Calculated properties

Q: What does LAK on r2SCAN geometries give for an O atom (bonded to 1 In and 3 Zn; 3.49 Å from the defect) at interstitial H (charge -1; as H on metal; nearest metals Zn at 1.6 Å, Zn at 1.7 Å, In at 3.0 Å, Zn at 3.0 Å and In at 3.1 Å) in amorphous In-Zn oxide (In:Zn = 1:3) (remark: such values missed their lab check; a learned potential made the glass; the structure isn't a minimum in HSE06; usually not the lowest form at this charge)?
A: The quadrupole coupling C_Q of ¹⁷O is 2.89 MHz.

Task: estimate the HISS result for Pd replacing Ga in beta-gallium(III) oxide (at the Ga site with 6 O neighbors (average distance 2.00 Å), spin moment 1 μB in the 0 charge state and 2 μB in the -1 charge state) (remark: such values missed their lab check).
Answer: relaxation energy (charge 0, from the geometry of charge -1) 1.37 eV, Huang Rhys factor (charge 0, from the geometry of charge -1) 25, effective phonon energy (charge 0, along the 0/-1 configuration coordinate) 50 meV, relaxation energy (charge -1, from the geometry of charge 0) 1.47 eV, Huang Rhys factor (charge -1, from the geometry of charge 0) 30 and effective phonon energy (charge -1, along the 0/-1 configuration coordinate) 45 meV

Task: estimate the HISS result for Ta replacing Hf in ordered Hf$_{0.5}$Zr$_{0.5}$O$_{2}$ (Pc) (overall spin moment 1 μB when the defect charge is -2, 0 μB when it is -3) (remark: one charge is never the lowest (negative U); a lower electronic state was found; the host also self-traps holes; such values missed their lab check).
Answer: vertical emission energy if radiative (hole capture at charge -3) 4.60 eV

Task: estimate the binary-encounter-Bethe (BEB) theory on G0W0 levels//ωB97X-D3(BJ) result for gaseous TaF5(py) (name: pentafluoro(pyridine)tantalum) (remark: not checked against measurements).
Answer: total electron-impact ionization cross section at 12 eV 0.154 Å², total electron-impact ionization cross section at 15 eV 1.06 Å², total electron-impact ionization cross section at 20 eV 4.86 Å², total electron-impact ionization cross section at 30 eV 11.7 Å², total electron-impact ionization cross section at 50 eV 18.5 Å² and total electron-impact ionization cross section at 70 eV 21.0 Å²

Q: What does BEEF-vdW on rescaled rev-vdW-DF2 geometries give for Ir in place of one Si atom 1.5 Å below the Si-terminated IrSi(011) surface (axes b < a < c) (remark: the same calculation in rev-vdW-DF2 missed its lab check on pure metals; a whole plane shifted sideways, so it may depend on the slab's size)?
A: The substitution energy (Ir taken from solid Ir, Si returned to solid Si) is 2.66 eV.

Q: What does DD-RSH-CAM give for interstitial H in stibnite Sb2S3 (Pnma) (remark: a lower state may be missing; this method missed its lab check)?
A: The transition level above valence band (+1/-1) is 1.33 eV and the transition level below conduction band (+1/-1) is 0.49 eV.

Q: What does HSE06 on r2SCAN geometries give for an O atom (bonded to 3 In and 1 Zn; 2.87 Å from the defect) at an O vacancy (charge 0; the missing O was bonded to 3 In and 1 Zn; nearest metals In at 1.7 Å, Zn at 1.9 Å, In at 2.5 Å, In at 2.6 Å and In at 3.2 Å) in amorphous phase of In-Ga-Zn-O with 2:1:3 cation stoichiometry (remark: such values missed their lab check; a learned potential made the glass; includes a lasting rearrangement of the glass; the sign means little, as η is near 1)?
A: The quadrupole coupling C_Q of ¹⁷O is -2.57 MHz.

Task: estimate the r2SCAN+rVV10 result for the etch step *Ta + *OH + HF(g) + H2O(g) → *Ta-F + H2O(g) + H2O(g) (HF turning OH into H2O, with H2O as the proton's relay) on noncrystalline Ta$_{2}$O$_{5}$ surface with 4.7 OH per 100 Å² (at a site with one Ta that starts bonded to O at 1.88, O at 1.89, O at 1.90, O at 1.91 and O at 2.05 Å, 1.27 nm² cell) (remark: one patch of a glass that a learned potential made; the saddle may be that of another motion; the surface is metastable, as it has a lower form).
Answer: zero-point correction to the activation barrier (from the adsorbed state) 0.04 eV and zero-point correction to the transition-state energy (relative to the separated reactants) 0.19 eV

Task: estimate the DFT-PBEsol result for polar orthorhombic (Pca21) Hf$_{0.25}$Zr$_{0.75}$O$_{2}$ with Si on 6.25% of the cation sites (unstressed, disorder represented by a single Zr$_{23}$Hf$_{7}$Si$_{2}$O$_{64}$ quasirandom cell) (remark: not checked against measurements; a more distorted form of the stress-free polar phase is lower).
Answer: lattice constant a 5.280 Å, lattice constant b 5.014 Å and lattice constant c 5.037 Å

Q: What does transition-state theory on rev-vdW-DF2//r2SCAN+rVV10 give for the reaction O-H* + TiCl4 → O-TiCl3* + HCl (first ligand exchange) on MgO(111) hydroxylated to 13.1 bridging OH per nm² (A = 0.91 nm² per surface cell) (remark: r2SCAN+rVV10 missed its lab check on barriers; a lower path may exist; the path was followed in a higher electronic state; the saddle may be that of another motion)?
A: The log10 of the rate constant of crossing the barrier in s⁻¹ (from an intermediate, 400 °C) is 9.9.

Q: What does r2SCAN+rVV10//rev-vdW-DF2 give for the reaction Co(CO)4* → Co(CO)3* + CO* on Si-terminated CoSi2(111) precovered with 5.4 CH3 per nm² (1.12 nm² cell) (remark: the same calculation in rev-vdW-DF2 missed its lab check on clean surfaces' barriers; the surface itself rearranges; any barrier to entering the layer is left out; only an estimate, as no saddle converged)?
A: The energy of the transition state relative to the gas-phase reactant is -1.62 eV.

Task: estimate the DFT-r2SCAN result for an In atom (bonded to 6 O; 3.07 Å from the defect) at interstitial H (charge -1; as H on metal; nearest metals Ga at 1.6 Å, In at 2.0 Å, In at 3.1 Å, In at 3.3 Å and In at 3.4 Å) in amorphous phase of In-Ga-Zn-O with 4:1:1 cation stoichiometry (remark: such values missed their lab check, which had only other elements; a learned potential made the glass; usually not the lowest form at this charge; includes a lasting rearrangement of the glass).
Answer: quadrupole coupling C_Q of ¹¹⁵In 160 MHz and field-gradient asymmetry η 0.54

Task: estimate the r2SCAN+rVV10//rev-vdW-DF2 result for the reaction HfCp(NH)Cl* → HfCp(NH)* + Cl* on Hf/N-terminated HfN(100) (remark: this method puts whole depositions too far uphill).
Answer: reaction energy (each species adsorbed separately) 0.15 eV

Q: What does r2SCAN+rVV10 give for the band of the skeletal bend at C bonded to O and W (mixed with the skeletal bend at C bonded to O, two Ru and W; skeletal bend at W bonded to five C and four Ru; the lower in wavenumber of 2 such; 2 modes per cell) at the reacting site before the step W(CO)5* → W(CO)4* + CO* (earlier: W(CO)6 dissociates at its bond to CO) on clean (0001) surface of ruthenium (in-plane cell area of 1.0 nm²) (remark: such values missed their lab check in r2SCAN+rVV10)?
A: The harmonic wavenumber (intensity-weighted mean) is 369 cm-1.

Task: estimate the DFT-r2SCAN result for a freestanding 1.07-nm-diameter nanowire oriented along the [2-1-10] direction of tantalum disilicide (P6$_{2}$22) (30 atoms/cell, cell formula Ta$_{10}$Si$_{20}$) (remark: partly reconstructed from the ideal cut; magnetic here, unlike the bulk, perhaps spuriously; functionals differ widely on its moments).
Answer: density of states at the Fermi level 0.519 states/(eV atom)

Task: estimate the DFT-PBEsol result for a coherent, periodic (111) multilayer of perovskite-phase BaTiO$_{3}$ and BaZrO$_{3}$ (1 and 1 cation planes in turn, stress-free, space group Fm-3m, pseudocubic axes a ≤ b ≤ c) (remark: the same calculation in PBEsol on the r2SCAN+rVV10 structure missed its lab check).
Answer: optical permittivity along a 5.68, optical permittivity along b 5.68 and optical permittivity along c 5.68

Task: estimate the ωB97X-D3(BJ) result for the reactant complex of the gas-phase ligand exchange RhF6 + In(CH3)3 → Rh(CH3)F5 + In(CH3)2F (quartet).
Answer: net spin population on the first reactant's atoms 1.05

Task: estimate the DFT-r2SCAN result for an O atom (bonded to 3 Ga; 3.56 Å from the defect) at interstitial H (charge +1; as a hydroxyl; nearest metals Ga at 2.3 Å, Ga at 2.5 Å, Ga at 2.6 Å, Ga at 3.0 Å and Ga at 3.2 Å) in amorphous In-Ga mixed oxide with a molar In-to-Ga ratio of 1:5 (remark: such values missed their lab check; a learned potential made the glass).
Answer: quadrupole coupling C_Q of ¹⁷O 5.62 MHz and field-gradient asymmetry η 0.08

Q: What does PBEsol on r2SCAN geometries give for the recoil ejection of H from the surface of rearranged form of amorphous HfO2 with F, then modified (added HF: 0.8 per nm²) (momentum imparted along the outward normal to H lying 2.64 Å below the uppermost atom and held to the surface by 1 H-O bond, 1.19 nm² surface cell at 0 K) (remark: not checked against measurements; a learned potential made the glass)?
A: The frozen-atom removal energy (to take neutral H far away with every atom frozen) is 5.56 eV.

Q: What does HSE06 on r2SCAN geometries give for Mg-doped GaSb (F-43m, 6.25% of Ga sites substituted, 1.1×10²¹ cm⁻³) (ordered neutral dopants, r2SCAN+rVV10 lattice parameters of the pristine host, spin-orbit coupling neglected) (remark: not checked against measurements)?
A: The Fermi level below the valence band edge (undoped host with as many holes in jellium) is 0.388 eV.

Task: estimate the r2SCAN+rVV10//rev-vdW-DF2 result for the surface reaction CHC_ads → C2_ads + H_ads on C54-type TiSi$_{2}$(131) terminated by both Si and Ti atoms (axis convention a < b < c) (remark: not checked against measurements).
Answer: reaction energy (each species adsorbed separately) 0.16 eV

Q: What does DFT-r2SCAN give for zinc impurity at the CSL Σ9 (114)[1-10] symmetric tilt boundary in fcc iridium (Γ = 1/1.25 atoms/nm²) (remark: only its sign was checked against measurements; the parted cell's thin grains changed as it relaxed)?
A: The Rice-Wang change in the work of separation per solute atom (negative if embrittling) (solute at its most stable site on either fracture surface) is -0.81 eV and the change in the work of separation per area (solute at its most stable site on either fracture surface) is -0.10 J/m².

Task: estimate the result of a mean-field microkinetic model on RPBE//rev-vdW-DF2 (worse than guessing on published processes) for two-step thermal ALD of PtSi on the Si termination of PtSi(011) (axis convention b < a < c) with the Pt(CH$_{2}$CHCH$_{2}$)$_{2}$ half-cycle followed by the SiH$_{3}$CH$_{3}$ half-cycle (doses: 10 Pa for 2 s then 100 Pa for 10 s, with 5 s purges) (remark: this model missed its lab check; growth from the precursor alone may be false; the model has no sink for the precursor's carbon, so any that stays limits growth; saturation is unsure, as dense layers rebuild the surface; no growth of PtSi, with solid C favoured; that may be false, as this functional puts deposition too far uphill).
Answer: net Pt growth per cycle (300 °C) 0.034 atoms/nm² and net Si growth per cycle (300 °C) 0.042 atoms/nm²

Q: What does DFT-r2SCAN give for an In atom (bonded to 5 O; 2.84 Å from the defect) at an O vacancy holding one H (charge +1; as H on metal; the missing O was bonded to 1 In and 3 Zn; nearest metals Zn at 1.7 Å, Zn at 2.0 Å, Zn at 2.3 Å, In at 2.8 Å and In at 3.1 Å) in amorphous In-Zn oxide (In:Zn = 1:2) (remark: not checked against measurements; a learned potential made the glass; includes a lasting rearrangement of the glass; without the cell's charged background, about 0.2 eV higher per unit of positive charge; with the core hole its sign may differ)?
A: The initial-state In 1s binding-energy shift (relative to its element's mean in the defect-free film) is 0.18 eV and the initial-state In 1s binding-energy shift (relative to the same atom without the defect) is -0.08 eV.